Simulation summary

Compound	Symmetry	System	Theory	Mean outward shift of the defect site's first shell of neighbours [Å]	Largest shift of a host atom [Å]
Ba2Au5As3	P-4m2	neutral Au vacancy (site 4 of 4), 30-atom cell	r2SCAN	-0.306	0.696
rhombohedral InY2P	R-3m	neutral missing phosphorus atom (v_P), 28-atom cell	r2SCAN	0.019	0.039
rhombohedral GaIr3La2	R-3m	neutral missing lanthanum atom (v_La), 24-atom cell	r2SCAN	-0.060	0.805
tetragonal ZnLaCa	I4mm	neutral missing calcium atom (v_Ca), 27-atom cell	r2SCAN	0.106	0.278